Simulation summary

When ZnCePN in R3̄m, #166 is calculated with r²SCAN, the electron DOS effective mass is 4.0 m_0, the Nc at 300 K is 2e+20 cm⁻³, the energy difference between the first and second conduction bands is 0.14 eV, the hole effective mass is 0.90 m_0, the valence-band density-of-states effective mass is 2.2 m_0 and the valence band effective density of states Nv at 300 K is 8e+19 cm⁻³.
We ran r²SCAN+rVV10 on Co(SH)S in P21/m and found that its E_hull is 48 meV/atom, its E_coh is 3.73 eV per atom and its calculated density is 3.58 g/cc.
We ran r²SCAN+U on HfVO4 in P2/c and found that its spacing between the uppermost valence band and the next one of like spin is 0.31 eV.
When InAg₃Sr₂ in Cm, #8 is calculated with r²SCAN, the DOS(EF) is 0.63 per eV per atom.